Simulation summary

Zr2NiAsP in P63/mmc, neutral Ni on the Zr site, 30-atom cell, from the pure elements by r2SCAN+rVV10 → E_form 3.29 eV